DFT results

Fe2Ge3O8 (C2/m), (100) surface; the study of adsorption in HSE06 (starting from r2SCAN's structures); H2O adsorption energy (HSE06) -0.68 eV; NH3 adsorption energy (HSE06) -0.90 eV; adsorption energy of H2O relative to that of NH3 at the HSE06 level 0.22 eV